First-principles data

Task: estimate the HSE06 on r2SCAN geometries result for a Ga atom (bonded to 5 O; 3.67 Å from the defect) at an O vacancy (charge 0; the missing O was bonded to 1 In, 1 Ga and 1 Zn; nearest metals Ga at 1.5 Å, Zn at 1.8 Å, In at 1.8 Å, In at 3.4 Å and Zn at 3.4 Å) in a-InGaZnO4 model prepared by cooling at 3 K/ps (remark: such values missed their lab check; a learned potential made the glass).
Answer: quadrupole coupling C_Q of ⁷¹Ga -13.0 MHz